DFT results

tetragonal PdRbPS4 (I4/mcm, No. 140)
functional: r2SCAN+rVV10
m_h* (ab plane): 6.0 m0
hole effective mass along the c axis: 1.1 m0

triclinic Rb2SbBrCl6 (P-1, No. 2)
functional: r2SCAN+rVV10
hole mass 5° off [011]: 0.88 m0
effective mass of holes at 5° to the bc-plane normal: 2.5 m0

trigonal Cm2TeS2 (P-3m1, No. 164)
functional: r2SCAN+rVV10
m_h* (ab plane): 0.77 m0
hole effective mass along the c axis: 0.47 m0

orthorhombic Cu2Pr2O5 (Pbam, No. 55)
functional: r2SCAN
hole effective mass along the c axis: 1.2 m0
hole effective mass along [100]: 4.7 m0
m_h* along b: 5.5 m0

C17H17N3OS (P-1)
functional: r2SCAN+rVV10
hole mass 17° off [1−10]: 4.8 m0
effective mass of holes at 22° to the bc-plane normal: 18 m0
effective hole mass along a direction tilted 10° from the normal to the a–b plane: 21 m0

orthorhombic lead chromate
functional: r2SCAN
hole effective mass along [100]: 0.96 m0
m_h* along b: 8.3 m0
hole effective mass along the c axis: 9.8 m0

monoclinic Ac2YCs3S6 (C2/m, No. 12)
functional: r2SCAN+rVV10
hole eff. mass (13° from a): 1.7 m0
m_h* along b: 2.3 m0
effective hole mass along a direction tilted 13° from the normal to the a–b plane: 3.2 m0

CsNaZrCl6 (P-31c)
functional: r2SCAN+rVV10
m_h* (ab plane): 24 m0
hole effective mass along the c axis: 26 m0

Na4Pm3YS8 (R-3m)
functional: r2SCAN
m_h* (ab plane): 1.5 m0
hole effective mass along the c axis: 1.1 m0

triclinic LiHC2O2 (P-1, No. 2)
functional: r2SCAN
hole mass 18° off the c-axis: 2.8 m0
hole mass 24° off [1−10]: 5.2 m0
hole mass 29° off [110]: 17 m0

rhombohedral WMnZn2O6 (R3, No. 146)
functional: r2SCAN+U
m_h* (ab plane): 5.6 m0

trigonal MoAgNaCl6 (P-31c, No. 163)
functional: r2SCAN+U
m_h* (ab plane): 3.2 m0
hole effective mass along the c axis: 1.5 m0

triclinic Ho2Te5O13 (P-1, No. 2)
functional: r2SCAN+rVV10
hole mass 9° off [101]: 1.2 m0
hole mass 9° off the (010) normal: 4.2 m0
hole mass 22° off [10−1]: 5.6 m0

tetragonal Li7AsN4 (P42/nmc, No. 137)
functional: r2SCAN
m_h* (ab plane): 1.3 m0
hole effective mass along the c axis: 5.0 m0

orthorhombic C7H16N2O9 (P21212, No. 18)
functional: r2SCAN+rVV10
hole effective mass along the c axis: 1.6 m0
m_h* along b: 19 m0
hole effective mass along [100]: 42 m0

monoclinic PbLiRbS2 (C2/m, No. 12)
functional: r2SCAN+rVV10
hole eff. mass (3° from a): 1.4 m0
m_h* along b: 2.1 m0
effective hole mass along a direction tilted 3° from the normal to the a–b plane: 18 m0